We ran hybrid DFT (HSE06) on the (110) surface plane of tetragonal Sc3Ru2Al (P4/mmm) (4.6 Å film) (remark: doubtful: it includes the strain energy of another functional's geometry) and found that its surface energy per unit area is 1.8 J m-2.
When the (110) surface plane of tetragonal Sc4CoNi3 (P4/mmm) (11.0 Å film) is calculated with WC (remark: doubtful: it includes the strain energy of another functional's geometry), the surface energy per unit area is 1.7 J m-2.
When the (11-20) surface plane of hexagonal Mn4NiAuN2 (P-6m2) (4.2 Å film) is calculated with DFT (PBEsol) (remark: doubtful), the surface energy per unit area is 2.0 J m-2.
When the (10-11) surface plane of trigonal MgBe2N2 (P-3m1) (11.4 Å film) is calculated with DFT (r2SCAN), the surface energy per unit area is 1.2 J m-2.
When the (110) surface plane of tetragonal Y2PtIn (P4/mmm) (12.5 Å film) is calculated with HISS (remark: doubtful: it includes the strain energy of another functional's geometry), the surface energy per unit area is 1.0 J m-2.
When the (10-10) surface plane of rhombohedral IrRh2CoAl4 (R-3m) (6.0 Å film) is calculated with DFT (r2SCAN), the surface energy per unit area is 2.4 J m-2.
We ran EAM (force field) on the (110) surface of Ti4AgAl5 (P4/mmm) (4.0 Å film) and found that its surface energy per unit area is 1.1 J m-2.
When the (101) surface plane of tetragonal BaLa4 (I4/mmm) (11.0 Å film) is calculated with PET-OMat-S (machine-learned potential), the surface energy per unit area is 0.5 J m-2.